DFT results

When Ca2SSe in P4/mmm (-1.5% biaxial strain in the (001) plane) is calculated with hybrid DFT (HSE06), the calculated band-gap energy is 3.1 eV.